compound & case & functional & remark & minimum energy thermochemically required for the reaction at 0 K [eV] \\
\hline
gas-phase negative ion formation via e⁻ + SnO(OH)2 → Sn(OH)2⁻ + O & - & ωB97M-V//ωB97X-D3(BJ) & not checked against measurements & 1.78 \\
Pt(O2CH)⁻ (rearranged structure) + O2CH product channel of electron attachment to Pt(O2CH)2 in the gas phase & - & B2GP-PLYP-D3(BJ)//ωB97X-D3(BJ) & not checked against measurements & 2.41 \\
the gas-phase dissociative ionization e⁻ + Fe(CO)4(SMe2) → Fe(CO)4⁺ + Me2S + 2 e⁻ & - & B2GP-PLYP-D3(BJ)//ωB97X-D3(BJ) & not checked against measurements; the double hybrid and the other functionals disagree; a ground state's spin is unsure & 10.39 \\
gas-phase negative ion formation via e⁻ + SnF3Br → SnF2Br⁻ + F & - & PBE0-D3(BJ)//ωB97X-D3(BJ) & not checked against measurements & 0.41 \\
the gas-phase dissociative electron attachment e⁻ + BeMe2 → BeMe⁻ + CH3 & - & B2GP-PLYP-D3(BJ)//ωB97X-D3(BJ) & not checked against measurements & 3.41 \\
dissociative attachment process e + PtOBr → O⁻ + PtBr in the gas phase & - & ωB97M-V//ωB97X-D3(BJ) & not checked against measurements; unsure, as CCSD(T) disagrees; a ground state's spin is unsure; spin-contaminated & 2.05 \\
gas-phase dissociative electron attachment e⁻ + PCl2(OtBu) → PCl(OtBu)⁻ + Cl & - & r2SCAN-D4//ωB97X-D3(BJ) & not checked against measurements & 2.49 \\
the gas-phase dissociative electron attachment e⁻ + MoO2Cl(OEt) → MoO2(OEt) + Cl⁻ & - & r2SCAN-D4//ωB97X-D3(BJ) & not checked against measurements & 0.88 \\
gas-phase dissociative electron attachment e⁻ + HMe-amd → CH3NHC(CH3)NCH2 + H⁻ & parent molecule: N,N'-dimethylacetamidine & CCSD(T)//ωB97X-D3(BJ) & not checked against measurements & 2.99 \\
gas-phase ion-pair formation e⁻ + Sn(OMe) → Sn⁺ + OCH3⁻ + e⁻ & - & r2SCAN-D4//ωB97X-D3(BJ) & not checked against measurements & 8.91 \\
dissociative electron capture by SbCl to give Sb + Cl⁻ in the gas phase & - & CCSD(T)//ωB97X-D3(BJ) & not checked against measurements & -0.54 \\
ion-pair production in the gas phase (e + Ti(CF3)Cl3 → CF3⁺ + TiCl3⁻ + e) & - & PBE0-D3(BJ)//ωB97X-D3(BJ) & not checked against measurements & 8.90 \\
gas-phase dissociative electron attachment e⁻ + tBuSH → StBu + H⁻ & parent molecule: tert-butanethiol & PBE0-D3(BJ)//ωB97X-D3(BJ) & not checked against measurements & 3.02 \\
gas-phase EI fragmentation NHBr + e⁻ → [NH]⁺ + Br + 2e⁻ & - & r2SCAN-D4//ωB97X-D3(BJ) & not checked against measurements; a ground state's spin is unsure & 15.93 \\
gas-phase EI fragmentation NHBr + e⁻ → [NBr]⁺ + H + 2e⁻ & - & CCSD(T)//ωB97X-D3(BJ) & not checked against measurements & 13.75 \\
gas-phase dissociative electron attachment e⁻ + TiCl3(SMe) → TiCl2(SMe) + Cl⁻ & - & ωB97M-V//ωB97X-D3(BJ) & not checked against measurements; unsure, as CCSD(T) disagrees & 0.24 \\
dissociative attachment process e + NCO → O⁻ + CN in the gas phase & parent molecule: the neutral radical of the isocyanato ligand & r2SCAN-D4//ωB97X-D3(BJ) & not checked against measurements & 4.73 \\
gas-phase negative ion formation via e⁻ + IrH2 → IrH⁻ + H & - & B2GP-PLYP-D3(BJ)//ωB97X-D3(BJ) & not checked against measurements; spin-contaminated & 1.82 \\
the gas-phase dissociative ionization e⁻ + Si(NMe2)(OEt) → Si(NMe2)⁺ + OEt + 2 e⁻ & - & CCSD(T)//ωB97X-D3(BJ) & not checked against measurements; a structure keeps a stray imaginary mode & 11.02 \\
gas-phase negative ion formation via e⁻ + ZrHF → ZrF⁻ + H & - & r2SCAN-D4//ωB97X-D3(BJ) & not checked against measurements & 2.23 \\
gas-phase EI fragmentation pathway FeH(CO)3 + e⁻ → [FeH(CO)2]⁺ + CO + 2e⁻ & - & r2SCAN-D4//ωB97X-D3(BJ) & not checked against measurements; a ground state's spin is unsure; a structure keeps a stray imaginary mode & 9.79 \\
gas-phase EI fragmentation CHF2I + e⁻ → [CHFI]⁺ + F + 2e⁻ & - & CCSD(T)//ωB97X-D3(BJ) & - & 13.00 \\
gas-phase dissociative electron attachment e⁻ + AlCl2(NEtMe) → AlCl2 + NEtMe⁻ & - & B2GP-PLYP-D3(BJ)//ωB97X-D3(BJ) & not checked against measurements & 3.41 \\
the gas-phase dissociative ionization e⁻ + SbH2(OMe) → SbH2 + OCH3⁺ (rearranged) + 2 e⁻ & - & ωB97M-V//ωB97X-D3(BJ) & not checked against measurements & 9.83 \\